Calculated properties

| crystal | space group | functional | result |
|---|---|---|---|
| PdKF₃ | Pnma, no. 62 | DFT (PBE) | max. atomic moment 0.93 μB; saturation magnetic polarisation Js 0.00 T; energy of the lowest non-ferromagnetic order relative to the ferromagnetic state -91 meV per magnetic atom |
| La₂NiMnO₆ (lanthanum nickel manganese oxide) | Pmma, no. 51 | DFT (r2SCAN) | formation energy per atom -2.81 eV/atom |
| BeNi₂Mg | P4/mmm, no. 123 | DFT (r2SCAN) | shear modulus 75 GPa; elastic modulus (E) 190 GPa |
| ThTe₂ (thorium ditelluride) | R3̄m, no. 166 | hybrid DFT (HSE06) | theoretical minimum direct energy gap 2.23 eV |
| TiMnMgO₄ | Imma, no. 74 | r2SCAN+U | ρ_calc 4.07 g cm⁻³; E_hull (compound itself excluded from the hull) 5 meV atom⁻¹ |
| BeGeN2 | Pna21 | DFT (r2SCAN) | minimum principal piezoelectric strain coefficient for a field along the polar axis -0.5 pC/N; k²_max (thickness-shear mode) 0.2 %; largest thin-film transverse piezoelectric coefficient e31,f 0.24 C/m²; highest thin-film figure of merit for energy harvesting (e31,f²/ε) 0.7 GPa |
| BeSrO₂ | I4̄2d, no. 122 | DFT (PBE) | formation energy per atom -2.55 eV/atom |
| BaSeF | P2₁/c, no. 14 | hybrid DFT (HSE06) | theoretical minimum direct energy gap 2.62 eV |